Calculated properties

r2SCAN+SOC gives Cs2RbCrCl6 [Fm-3m] an orbital magnetic moment of chromium with spins along [1 1 1̄] of -0.017 μB and an orbital magnetic moment of chromium with spins along [1 1̄ 0] of -0.017 μB.
r2SCAN+SOC gives Mg₂FeCo₃ [R3̄m, no. 166] an orbital magnetic moment of iron with spins along c of 0.055 μB and a local orbital moment on Fe for spin quantisation along the a axis of 0.069 μB.
r2SCAN+SOC gives Fe₂Pt [Immm, no. 71] a local orbital moment on Fe for spin quantisation along the a axis of 0.056 μB, an orbital magnetic moment of iron with spins along c of 0.054 μB and an orbital magnetic moment of platinum with spins along c of 0.091 μB.
r2SCAN+SOC predicts that RhPd₁₄Pt [Amm2, no. 38] has an orbital magnetic moment of rhodium with spins along c of 0.104 μB, an orbital magnetic moment of platinum with spins along c of 0.208 μB, a local orbital moment on Rh for spin quantisation along the a axis of 0.109 μB and a local orbital moment on Pt for spin quantisation along the a axis of 0.190 μB.